When the (S_N + Hᵢ) complex in c-BN (charge +1, spin 1/2, about Cs symmetry, nucleus: N with 4 B at 1.52 to 1.58 Å, 3.92 Å from the atom with the most spin) is calculated with DD-PBE0 on HSE06 geometries (remark: this charge is never the stable one), the isotropic ¹⁴N hfcc is 8.29 MHz, the ¹⁴N anisotropic hyperfine constant b (A∥ = a + 2b) is 0.68 MHz, the e²Qq/h (¹⁴N) is -0.54 MHz and the atomic spin population (Voronoi partitioning) is 0.013 electrons.
We ran HSE on Li on Al's site next to a vacancy of N in wurtzite AlN (space group P63mc) (charge -2, spin 1/2, about Cs symmetry, nucleus: N with 3 Al at 1.83 Å and 1 Li at 2.02 Å, 4.87 Å from the atom with the most spin) and found that its isotropic ¹⁴N hfcc is 3.46 MHz, its ¹⁴N anisotropic hyperfine constant b (A∥ = a + 2b) is 0.30 MHz, its e²Qq/h (¹⁴N) is -0.49 MHz, its quadrupole asymmetry parameter is 0.33, its atomic spin population (Voronoi partitioning) is 0.006 electrons and its PAW-sphere s spin population of the atom is 0.001 electrons.